PBE0-D3(BJ)/SMD//B3LYP-D4 with 12 explicit outer waters gives the aqueous equilibrium [GeCl2(OH)2(H2O)] + Cl⁻ + H⁺ ⇌ [GeCl3(OH)] + 2 H2O (remark: not checked against measurements, and ωB97M-V/SMD's mean absolute error on binding constants is 1.8 log units; a structure keeps a stray imaginary mode) a log10 of the equilibrium constant at 25 °C of -7.0.
ωB97M-V/SMD//B3LYP-D4 with 12 explicit outer waters gives the aqueous equilibrium [Hf(OH)2(H2O)6]²⁺ + C6H8O7 ⇌ [Hf(C6H6O7)(H2O)5]²⁺ + 3 H2O (ligand, in any protonation state: citrate) (remark: not checked against measurements, and ωB97M-V/SMD's mean absolute error on binding constants is 1.8 log units) a log10 of the equilibrium constant at 25 °C of 11.5 and a standard Gibbs energy of reaction at 25 °C of -65.7 kJ/mol.
ωB97M-V/SMD//B3LYP-D4 with no outer waters gives the substitution step from [Si(OH)$_{4}$] + C$_{9}$H$_{7}$NO to [Si(C$_{9}$H$_{6}$NO)(OH)$_{3}$] + H$_{2}$O in water (ligand, in any protonation state: 8-hydroxyquinolinate) (remark: not checked against measurements, and ωB97M-V/SMD's mean absolute error on binding constants is 8.1 log units) a log10 of the equilibrium constant at 25 °C of -3.4 and a standard Gibbs energy of reaction at 25 °C of 19.2 kJ/mol.
DLPNO-CCSD(T)/CBS//B3LYP-D4 plus ωB97M-V/SMD solvation with no outer waters gives the aqueous-phase substitution reaction [VO$_{2}$(H$_{2}$O)$_{4}$]⁺ + HF → [VOF(OH)(H$_{2}$O)$_{3}$]⁺ + H$_{2}$O (remark: not checked against measurements, and ωB97M-V/SMD's mean absolute error on binding constants is 8.1 log units) a log10 of the equilibrium constant at 25 °C of -1.5.
DLPNO-CCSD(T)/CBS//B3LYP-D4 plus ωB97M-V/SMD solvation with no outer waters predicts that the aqueous equilibrium [AsO2(OH)2]⁻ + C2H2O4 ⇌ [As(C2O4)(OH)4]⁻ (ligand, in any protonation state: oxalate) (remark: not checked against measurements, and ωB97M-V/SMD's mean absolute error on binding constants is 8.1 log units) has a log10 of the equilibrium constant at 25 °C of -0.3.
PBE0-D3(BJ)/SMD//B3LYP-D4 with no outer waters and a literature proton hydration energy gives the aqueous equilibrium [CrO3Cl]⁻ + Cl⁻ + H⁺ ⇌ [CrO2Cl2(OH)]⁻ (remark: not checked against measurements, and ωB97M-V/SMD's mean absolute error on binding constants is 8.1 log units) a log10 of the equilibrium constant at 25 °C of -8.0.
ωB97M-V/C-PCM//B3LYP-D4 with no outer waters predicts that the aqueous equilibrium [AsO2(OH)2]⁻ + H2O2 ⇌ [AsO2(HO2)(OH)]⁻ + H2O (ligand, in any protonation state: peroxide) (remark: not checked against measurements, and ωB97M-V/SMD's mean absolute error on binding constants is 8.1 log units) has a log10 of the equilibrium constant at 25 °C of -1.5.
r2SCAN-D4/SMD//B3LYP-D4 with no outer waters and a literature proton hydration energy predicts that the aqueous equilibrium [ZrCl2(OH)2(H2O)2] + Cl⁻ + H⁺ ⇌ [ZrCl3(OH)(H2O)2] + H2O (remark: not checked against measurements, and ωB97M-V/SMD's mean absolute error on binding constants is 8.1 log units) has a log10 of the equilibrium constant at 25 °C of 5.5.
ωB97M-V/SMD//B3LYP-D4 with 12 explicit outer waters gives the substitution step from [Hf(OH)$_{4}$(H$_{2}$O)$_{2}$] + C$_{3}$H$_{6}$O$_{3}$ to [Hf(C$_{3}$H$_{4}$O$_{3}$)(OH)$_{2}$(H$_{2}$O)$_{3}$] + H$_{2}$O in water (ligand, in any protonation state: L-lactate) (remark: not checked against measurements, and ωB97M-V/SMD's mean absolute error on binding constants is 1.8 log units) a log10 of the equilibrium constant at 25 °C of 9.7 and a standard Gibbs energy of reaction at 25 °C of -55.2 kJ/mol.
PBE0-D3(BJ)/SMD//B3LYP-D4 with 12 explicit outer waters gives the reaction [TiOF(OH)$_{3}$]²⁻ + HF ⇌ [TiOF$_{2}$(OH)$_{2}$]²⁻ + H$_{2}$O in aqueous solution (remark: not checked against measurements, and ωB97M-V/SMD's mean absolute error on binding constants is 1.8 log units) a log10 of the equilibrium constant at 25 °C of 7.6.
ωB97M-V/SMD//B3LYP-D4 with 12 explicit outer waters gives the aqueous equilibrium [Ti(OH)4(H2O)2] + C7H6O2 ⇌ [Ti(C7H5O2)(OH)3(H2O)2] + H2O (ligand, in any protonation state: benzoate) (remark: not checked against measurements, and ωB97M-V/SMD's mean absolute error on binding constants is 1.8 log units) a log10 of the equilibrium constant at 25 °C of 7.6 and a standard Gibbs energy of reaction at 25 °C of -43.3 kJ/mol.
ωB97M-V/SMD//B3LYP-D4 with 12 explicit outer waters plus a DLPNO-CCSD(T) correction found without them gives the aqueous equilibrium [HfCl3(OH)(H2O)2] + Cl⁻ + H⁺ ⇌ [HfCl4(H2O)2] + H2O (remark: not checked against measurements, and ωB97M-V/SMD's mean absolute error on binding constants is 1.8 log units) a log10 of the equilibrium constant at 25 °C of -0.6.
ωB97M-V/C-PCM//B3LYP-D4 with no outer waters gives the substitution step from [Hf(HPO$_{4}$)(OH)$_{2}$(H$_{2}$O)$_{3}$] + H$_{3}$PO$_{4}$ to [Hf(HPO$_{4}$)(H$_{2}$PO$_{4}$)(OH)(H$_{2}$O)$_{3}$] + H$_{2}$O in water (ligand, in any protonation state: phosphate) (remark: not checked against measurements, and ωB97M-V/SMD's mean absolute error on binding constants is 8.1 log units) a log10 of the equilibrium constant at 25 °C of 10.1.
r2SCAN-D4/SMD//B3LYP-D4 with no outer waters gives the aqueous equilibrium [Zr(OH)4(H2O)2] + C2H2O4 ⇌ [Zr(C2O4)(OH)2(H2O)3] + H2O (ligand, in any protonation state: oxalate) (remark: not checked against measurements, and ωB97M-V/SMD's mean absolute error on binding constants is 8.1 log units) a log10 of the equilibrium constant at 25 °C of 14.9.
ωB97M-V/C-PCM//B3LYP-D4 with no outer waters gives the reaction [HfF$_{3}$(OH)$_{3}$]²⁻ + HF ⇌ [HfF$_{4}$(OH)$_{2}$]²⁻ + H$_{2}$O in aqueous solution (remark: not checked against measurements, and ωB97M-V/SMD's mean absolute error on binding constants is 8.1 log units) a log10 of the equilibrium constant at 25 °C of 14.4.
ωB97M-V/SMD//B3LYP-D4 with 12 explicit outer waters predicts that the substitution step from [TaF$_{2}$(OH)$_{3}$(H$_{2}$O)] + HF to [TaF$_{3}$(OH)$_{2}$(H$_{2}$O)] + H$_{2}$O in water (remark: not checked against measurements, and ωB97M-V/SMD's mean absolute error on binding constants is 1.8 log units) has a log10 of the equilibrium constant at 25 °C of 3.7 and a standard Gibbs energy of reaction at 25 °C of -20.9 kJ/mol.
ωB97M-V/SMD//B3LYP-D4 with 12 explicit outer waters plus a DLPNO-CCSD(T) correction found without them predicts that the substitution step from [Si(OH)$_{4}$] + C$_{2}$H$_{5}$NO$_{2}$ to [Si(C$_{2}$H$_{4}$NO$_{2}$)(OH)$_{3}$] + H$_{2}$O in water (ligand, in any protonation state: glycinate) (remark: not checked against measurements, and ωB97M-V/SMD's mean absolute error on binding constants is 1.8 log units) has a log10 of the equilibrium constant at 25 °C of -7.5.
ωB97M-V/C-PCM//B3LYP-D4 with no outer waters predicts that the aqueous equilibrium [Sb(OH)3] + H3PO4 + H2O ⇌ [Sb(H2PO4)(OH)2(H2O)2] (ligand, in any protonation state: phosphate) (remark: not checked against measurements, and ωB97M-V/SMD's mean absolute error on binding constants is 8.1 log units) has a log10 of the equilibrium constant at 25 °C of 3.4.
ωB97M-V/SMD//B3LYP-D4 with no outer waters predicts that the reaction [Ge(OH)$_{6}$]²⁻ + C$_{3}$H$_{4}$O$_{4}$ ⇌ [Ge(C$_{3}$H$_{2}$O$_{4}$)(OH)$_{4}$]²⁻ + 2 H$_{2}$O in aqueous solution (ligand, in any protonation state: malonate) (remark: not checked against measurements, and ωB97M-V/SMD's mean absolute error on binding constants is 8.1 log units) has a log10 of the equilibrium constant at 25 °C of 20.2 and a standard Gibbs energy of reaction at 25 °C of -115.1 kJ/mol.
PBE0-D3(BJ)/SMD//B3LYP-D4 with no outer waters gives the formation of [B(C$_{3}$H$_{3}$O$_{4}$)(OH)$_{2}$(H$_{2}$O)] from [B(OH)$_{3}$] and C$_{3}$H$_{4}$O$_{4}$ in aqueous solution (ligand, in any protonation state: malonate) (remark: not checked against measurements, and ωB97M-V/SMD's mean absolute error on binding constants is 8.1 log units) a log10 of the equilibrium constant at 25 °C of -8.4.
LC-ωPBE-D3(BJ)/SMD//B3LYP-D4 with no outer waters gives the aqueous equilibrium [VO(OH)3] + C2H2O4 ⇌ [VO(C2O4)(OH)(H2O)2] (ligand, in any protonation state: oxalate) (remark: not checked against measurements, and ωB97M-V/SMD's mean absolute error on binding constants is 8.1 log units) a log10 of the equilibrium constant at 25 °C of -0.7.
PBE0-D3(BJ)/SMD//B3LYP-D4 with no outer waters and a literature proton hydration energy gives the aqueous equilibrium [VO2(H2O)4]⁺ + Cl⁻ + H⁺ ⇌ [VOCl(OH)(H2O)3]⁺ + H2O (remark: not checked against measurements, and ωB97M-V/SMD's mean absolute error on binding constants is 8.1 log units) a log10 of the equilibrium constant at 25 °C of 4.7.
ωB97M-V/SMD//B3LYP-D4 with no outer waters predicts that the aqueous equilibrium [VOF4(H2O)]⁻ + HF ⇌ [VF5(OH)]⁻ + H2O (remark: not checked against measurements, and ωB97M-V/SMD's mean absolute error on binding constants is 8.1 log units) has a log10 of the equilibrium constant at 25 °C of -17.1 and a standard Gibbs energy of reaction at 25 °C of 97.6 kJ/mol.
r2SCAN-D4/SMD//B3LYP-D4 with 12 explicit outer waters gives the aqueous-phase complexation reaction Ti(OH)$_{4}$(H$_{2}$O)$_{2}$ + NO$_{3}$⁻ + H⁺ ⇌ TiO(NO$_{3}$)(OH)(H$_{2}$O)$_{3}$ + H$_{2}$O (ligand, in any protonation state: nitrate) (remark: not checked against measurements, and ωB97M-V/SMD's mean absolute error on binding constants is 1.8 log units) a log10 of the equilibrium constant at 25 °C of 2.2.
ωB97M-V/C-PCM//B3LYP-D4 with no outer waters predicts that the aqueous equilibrium [ZrF(OH)(H2O)6]²⁺ + HF ⇌ [ZrF2(H2O)6]²⁺ + H2O (remark: not checked against measurements, and ωB97M-V/SMD's mean absolute error on binding constants is 8.1 log units) has a log10 of the equilibrium constant at 25 °C of 8.6.
ωB97M-V/SMD//B3LYP-D4 with no outer waters gives the solution-phase exchange [Ge(OH)$_{5}$]⁻ + C$_{2}$H$_{5}$NO$_{2}$ ⇄ [Ge(C$_{2}$H$_{4}$NO$_{2}$)(OH)$_{4}$]⁻ + H$_{2}$O (solvent: water) (ligand, in any protonation state: glycinate) (remark: not checked against measurements, and ωB97M-V/SMD's mean absolute error on binding constants is 8.1 log units) a log10 of the equilibrium constant at 25 °C of 4.2 and a standard Gibbs energy of reaction at 25 °C of -24.0 kJ/mol.
PBE0-D3(BJ)/SMD//B3LYP-D4 with no outer waters and a literature proton hydration energy gives the aqueous equilibrium [TiO(SO4)(H2O)4] + HSO4⁻ + H⁺ ⇌ [Ti(SO4)2(H2O)4] + H2O (ligand, in any protonation state: sulfate) (remark: not checked against measurements, and ωB97M-V/SMD's mean absolute error on binding constants is 8.1 log units) a log10 of the equilibrium constant at 25 °C of -4.5.
ωB97M-V/SMD//B3LYP-D4 with 12 explicit outer waters plus a DLPNO-CCSD(T) correction found without them predicts that the aqueous equilibrium [TaO(OH)4(H2O)]⁻ + Cl⁻ + H⁺ ⇌ [TaOCl(OH)3(H2O)]⁻ + H2O (remark: not checked against measurements, and ωB97M-V/SMD's mean absolute error on binding constants is 1.8 log units) has a log10 of the equilibrium constant at 25 °C of 5.3.
ωB97M-V/C-PCM//B3LYP-D4 with no outer waters gives the aqueous equilibrium [Ti(OH)4(H2O)2] + HNO2 ⇌ [Ti(NO2)(OH)3(H2O)] + 2 H2O (ligand, in any protonation state: nitrite) (remark: not checked against measurements, and ωB97M-V/SMD's mean absolute error on binding constants is 8.1 log units) a log10 of the equilibrium constant at 25 °C of 5.4.
r2SCAN-D4/SMD//B3LYP-D4 with 12 explicit outer waters predicts that the substitution step from [Ta(C$_{2}$O$_{4}$)(OH)$_{3}$(H$_{2}$O)] + C$_{2}$H$_{2}$O$_{4}$ to [TaO(C$_{2}$HO$_{4}$)(C$_{2}$O$_{4}$)(H$_{2}$O)$_{2}$] + H$_{2}$O in water (ligand, in any protonation state: oxalate) (remark: not checked against measurements, and ωB97M-V/SMD's mean absolute error on binding constants is 1.8 log units) has a log10 of the equilibrium constant at 25 °C of 2.9.
r2SCAN-D4/SMD//B3LYP-D4 with 12 explicit outer waters gives the ligand exchange [Sb(OH)$_{6}$]⁻ + H⁺ + Cl⁻ → [SbCl(OH)$_{5}$]⁻ + H$_{2}$O in water (remark: not checked against measurements, and ωB97M-V/SMD's mean absolute error on binding constants is 1.8 log units) a log10 of the equilibrium constant at 25 °C of -1.6.
PBE0-D3(BJ)/SMD//B3LYP-D4 with 12 explicit outer waters gives the substitution step from [Zr(OH)$_{4}$(H$_{2}$O)$_{2}$] + C$_{2}$H$_{4}$O$_{2}$ to [Zr(C$_{2}$H$_{3}$O$_{2}$)(OH)$_{3}$(H$_{2}$O)$_{2}$] + H$_{2}$O in water (ligand, in any protonation state: acetate) (remark: not checked against measurements, and ωB97M-V/SMD's mean absolute error on binding constants is 1.8 log units) a log10 of the equilibrium constant at 25 °C of 4.6.